Computed values

[DFT (PBEsol)] H-terminated Si(100)-(2×1) (one H per dimer atom), band of the rock of CH3 bonded to O (4 modes per cell) at the reacting site after the step Si-H* + Si(nPr)(OMe)3 → Si-Si(nPr)(OMe)2* + MeOH, 1.2 nm² supercell (remark: not checked against measurements; the product may have lower forms; rough, from few k-points): infrared intensity per cell, sum of the two in-plane polarizations = 230 km/mol